crystal & space group & functional & Cr³⁺ ⁴T2 band energy [eV] & position of the Cr³⁺ ⁴T_1(⁴F) absorption band [eV] \\
\hline
Sc₂O₃ & R3̄, No. 148 & NEVPT2 & 2.325 & 3.36 \\
La₃ScO₆ & Ia3̄, No. 206 & NEVPT2 & 1.645 & 2.58 \\
InGa₂AlO₆ & Pna2₁, No. 33 & NEVPT2 & 1.927 & 2.97 \\
huntite-type YGa₃(BO₃)₄ & - & NEVPT2 & 2.124 & 3.15 \\